Calculated properties

Q: What does r2SCAN give for Ti3NiIr2Ga3 [P-62m]?
A: The shear modulus G is 96.5 GPa, the Young's modulus E is 247 GPa, the Poisson's ratio ν is 0.28, the ρ is 10.1 g/cc, the bulk modulus is 188 GPa and the universal anisotropic index is 0.04.

Q: What does r2SCAN give for Pd8Sn [I4/mmm]?
A: The shear modulus G is 42.9 GPa, the Young's modulus E is 119 GPa, the Poisson's ratio ν is 0.39, the ρ is 11.7 g/cc, the bulk modulus is 178 GPa and the universal anisotropic index is 2.3.

Task: estimate the r²SCAN+U result for CaLaTi2O6 [Pc].
Answer: shear modulus G 85.4 GPa, Young's modulus E 221 GPa, Poisson's ratio ν 0.30, ρ 5.18 g/cc, bulk modulus 180 GPa and universal anisotropic index 0.12

Task: estimate the r2SCAN result for Hf2Pt9Cu [P4/mmm].
Answer: shear modulus G 91.2 GPa, Young's modulus E 243 GPa, Poisson's ratio ν 0.33, ρ 19.4 g/cc, bulk modulus 244 GPa and universal anisotropic index 0.38

Task: estimate the r2SCAN result for Ca2Zn3Sn6 [Cmcm].
Answer: shear modulus G 26.0 GPa, Young's modulus E 66.6 GPa, Poisson's ratio ν 0.28, ρ 6.07 g/cc, bulk modulus 51.0 GPa and universal anisotropic index 0.32

Task: estimate the r2SCAN result for Cu3F8 [P2_1/c].
Answer: shear modulus G 20.2 GPa, Young's modulus E 52.5 GPa, Poisson's ratio ν 0.30, ρ 4.43 g/cc, bulk modulus 28.8 GPa and universal anisotropic index 4.9

Task: estimate the r2SCAN result for V11Rh [Immm].
Answer: shear modulus G 54.8 GPa, Young's modulus E 151 GPa, Poisson's ratio ν 0.38, ρ 6.95 g/cc, bulk modulus 206 GPa and universal anisotropic index 0.90

Task: estimate the r²SCAN+rVV10 result for HBr phase III.
Answer: shear modulus G 5.5 GPa, Young's modulus E 13.3 GPa, Poisson's ratio ν 0.20, ρ 3.13 g/cc, bulk modulus 7.4 GPa and universal anisotropic index 1.5
Measurements on HBr (cubic, Fm-3m) find a density of 2.78 g/cm³ (100 K).

Q: What does r2SCAN give for Ta4NbIr5 [P4/mmm]?
A: The shear modulus G is 114 GPa, the Young's modulus E is 303 GPa, the Poisson's ratio ν is 0.33, the ρ is 18.6 g/cc, the bulk modulus is 291 GPa and the universal anisotropic index is 0.79.

Task: estimate the r2SCAN result for Sc2HfPd [P4/mmm].
Answer: shear modulus G 39.4 GPa, Young's modulus E 104 GPa, Poisson's ratio ν 0.31, ρ 7.62 g/cc, bulk modulus 91.1 GPa and universal anisotropic index 0.44

Task: estimate the r2SCAN result for TaMoC [P4/nmm].
Answer: shear modulus G 162 GPa, Young's modulus E 409 GPa, Poisson's ratio ν 0.27, ρ 12.4 g/cc, bulk modulus 291 GPa and universal anisotropic index 0.20

Q: What does r²SCAN+rVV10 give for BaSrZnP2 [Cmc2_1]?
A: The shear modulus G is 28.6 GPa, the Young's modulus E is 71.8 GPa, the Poisson's ratio ν is 0.26, the ρ is 4.41 g/cc, the bulk modulus is 47.3 GPa and the universal anisotropic index is 0.85.